Computed values

CuCd2GaS4 in Cm, No. 8, Zn-on-Ga substitution (Zn_Ga), 1 in 4
functional: DFT-r2SCAN
substitution energy: 0.04 eV

Rh6B2Sn3Bi2 in P-62m, No. 189, Ag-on-Rh substitution (Ag_Rh), 1 in 12
functional: DFT (LDA)
remark: doubtful: it includes the strain energy of another functional's geometry
substitution energy: 1.62 eV

La2Cu3AuAs4 in C222, No. 21, P-on-As substitution (P_As) (site 3 of 3), 1 in 12
functional: DFT-HSE06
substitution energy: -0.01 eV

Ag2AsS3 in Cm, No. 8, Se-on-S substitution (Se_S) (next to 2 Ag and 2 As), 1 in 15
functional: vdW-DF-cx
remark: doubtful: it includes the strain energy of another functional's geometry
substitution energy: 0.38 eV

yttrium hexaboride (YB6) in Pm-3m, No. 221, Ir-on-Y substitution (Ir_Y), 1 in 4
functional: DFT-r2SCAN
substitution energy: 5.30 eV

Mg5YPt in Cmcm, No. 63, Cd-on-Mg substitution (Cd_Mg) (10-fold site), 1 in 30
functional: DFT-HSE06
substitution energy: -0.26 eV

Ti2InN MAX phase, Zr-on-Ti substitution (Zr_Ti), 1 in 16
functional: DFT-HSE06
substitution energy: 0.24 eV

Hf6MnAs2 in P-62m, No. 189, P-on-As substitution (P_As), 1 in 6
functional: r2SCAN+rVV10
remark: doubtful: it includes the strain energy of another functional's geometry
substitution energy: -0.33 eV

MoPt2Si3 in Pmc2_1, No. 26, vanadium-on-Mo substitution, 1 in 4
functional: vdW-DF-cx
remark: doubtful: it includes the strain energy of another functional's geometry
substitution energy: -0.03 eV

W2Rh9Ga in P4/mmm, Si substituting for Ga, 1 in 4
functional: DFT-PBEsol
substitution energy: -0.37 eV

Sc3Ru2Ni in P4/mmm, No. 123, Mn-on-Ni substitution (Mn_Ni), 1 in 4
functional: WC
remark: doubtful: it includes the strain energy of another functional's geometry
substitution energy: 1.35 eV

tetracalcium trialuminate (Ca4Al6O13) in I-43m, No. 217, Ag-on-Ca substitution (Ag_Ca), 1 in 8
functional: PET-OMat-S (machine-learned potential)
substitution energy: 6.19 eV

La3Ru2Zn9 in C2/m, Ca substituting for La (17-fold site), 1 in 6
functional: r2SCAN+D3(BJ)
substitution energy: 0.56 eV

Hf2PdCu in P4/mmm, No. 123, Sc-on-Hf substitution (Sc_Hf), 1 in 16
functional: DFT-PBEsol
substitution energy: -0.37 eV

B2 TiRu, Sn-on-Ti substitution (Sn_Ti), 1 in 16
functional: r2SCAN+rVV10
remark: doubtful: it includes the strain energy of another functional's geometry
substitution energy: 0.86 eV

Sc3In2GaN6 in P-3m1, No. 164, P-on-N substitution (P_N) (next to 3 Ga and 3 In), 1 in 18
functional: BEEF-vdW
remark: doubtful: it includes the strain energy of another functional's geometry
substitution energy: 0.49 eV

hexagonal ditantalum nitride in P-31m, No. 162, F-on-N substitution (F_N) (site 1 of 2), 1 in 9
functional: PET-MAD-S 1.6 (machine-learned potential)
substitution energy: 2.61 eV

double perovskite Ba2YSbO6, Sn-on-Sb substitution (Sn_Sb), 1 in 4
functional: r2SCAN+rVV10
substitution energy: 2.05 eV

AgIn3Sn2S8 in R3m, Pb substituting for Sn (6-fold site), 1 in 4
functional: DFT-PBEsol
substitution energy: 0.05 eV

CaY2Au2CuIn3 in Cm, No. 8, Pt-on-Au substitution (Pt_Au), 1 in 6
functional: DFT-HSE06
substitution energy: -0.86 eV

VCrB2 in Amm2, No. 38, Mo-on-vanadium substitution (Mo_V), 1 in 7
functional: DFT-r2SCAN
substitution energy: 1.08 eV

ZrNb3C4 in R-3m, No. 166, B-on-C substitution (B_C) (next to 3 Nb and 3 Zr), 1 in 16
functional: DFT-r2SCAN
substitution energy: 0.64 eV

Ti2CSb in R-3m, No. 166, B-on-C substitution (B_C), 1 in 7
functional: vdW-DF2
remark: doubtful: it includes the strain energy of another functional's geometry
substitution energy: 0.78 eV

L12 TiPd3, Co-on-Pd substitution (Co_Pd), 1 in 24
functional: DFT-r2SCAN
substitution energy: 0.87 eV

WCrO4 in Cmmm, No. 65, Sb-on-W substitution (Sb_W), 1 in 4
functional: r2SCAN+rVV10
remark: not the ground state; doubtful: the cells may differ in a second way, such as a distortion that only some of them made, so their differences needn't come from the stated change
substitution energy: 1.96 eV

InSn2Sb3 in I4/mmm, No. 139, S-on-Sb substitution (S_Sb) (next to 1 In and 5 Sn), 1 in 15
functional: DFT-PBEsol
substitution energy: -0.62 eV

LiScTi2O6 in Pmc21, Pb substituting for Li, 1 in 4
functional: DFT-PBEsol
substitution energy: 4.14 eV

Tl3TaS4 in I-43m, No. 217, Mo-on-Ta substitution (Mo_Ta), 1 in 4
functional: DFT-PBEsol
substitution energy: 2.09 eV

Ag3BiTe4 in C2/m, No. 12, Sb-on-Te substitution (Sb_Te) (next to 4 Ag and 2 Bi), 1 in 12
functional: MACE-MPA-0 (machine-learned potential)
substitution energy: 0.50 eV

lead(II) sulfide (PbS) in P6_3/mmc, No. 194, Bi-on-Pb substitution (Bi_Pb), 1 in 18
functional: MACE-MPA-0 (machine-learned potential)
substitution energy: 0.36 eV

Zr3SiN in Cmcm, Ge substituting for Si, 1 in 6
functional: DFT-PBEsol
substitution energy: 0.03 eV

TiCu2Al in P6_3/mmc, No. 194, Fe-on-Cu substitution (Fe_Cu), 1 in 16
functional: DFT-HSE06
substitution energy: 0.82 eV